{"formula": "Co4Al2InGe", "sg": "#47", "xc": "r²SCAN+rVV10", "remark": "doubtful: it includes the strain energy of another functional's geometry", "formation enthalpy [eV atom⁻¹]": -0.20}